According to r²SCAN+rVV10, the etch step (*Ge)2(*SiH)GeH + HF(g) → (*Ge)2GeHF + *SiH2 (HF breaking the Ge-Si dimer bond) on H-terminated Si0.5Ge0.5(100)-(2×1) surface with one H per dimer atom (cell area 1.22 nm²) (remark: one random arrangement of the alloy) has a Ge-F distance at the transition state (a bond that the reaction forms) of 2.25 Å, a Si-H distance at the transition state (a bond that the reaction forms) of 2.03 Å, a F-H distance at the transition state (a bond that the reaction breaks) of 1.01 Å, a Ge-Si distance at the transition state (a bond that the reaction breaks) of 3.30 Å and a lower bound on the transition state's imaginary frequency of 244 cm-1.
At the r²SCAN+rVV10 level, the etch step (*Ge)2GeF2 + HF(g) → (*Ge)GeF3 + *GeH (HF breaking the Ge-Ge back bond; once the site has reacted with 1 F2) on F-Ge(100) surface (2×1, 1 F on each dimer atom) (in-plane cell area of 1.28 nm²) shows a Ge-F distance at the transition state (a bond that the reaction forms) of 2.27 Å, a Ge-H distance at the transition state (a bond that the reaction forms) of 2.45 Å, a F-H distance at the transition state (a bond that the reaction breaks) of 0.95 Å, a Ge-Ge distance at the transition state (a bond that the reaction breaks) of 3.93 Å and a lower bound on the transition state's imaginary frequency of 271 cm-1.
At the r²SCAN+rVV10 level, the etch step (*Si)2(*SiH)GeF + HF(g) + H2O(g) → (*Si)2GeF2 + *SiH2 + H2O(g) (HF breaking the Ge-Si dimer bond, with H2O as the proton's relay; Ge in place of the reacting Si atom) on Si(100)-(2×1) slab fully H-capped at the dimers, one H per dimer atom (cell area 1.18 nm²) shows a Ge-F distance at the transition state (a bond that the reaction forms) of 1.89 Å, a O-H distance at the transition state (a bond that the reaction forms) of 1.09 Å, a Si-H distance at the transition state (a bond that the reaction forms) of 2.18 Å, a F-H distance at the transition state (a bond that the reaction breaks) of 1.27 Å, a O-H distance at the transition state (a bond that the reaction breaks) of 1.03 Å and a Ge-Si distance at the transition state (a bond that the reaction breaks) of 3.24 Å.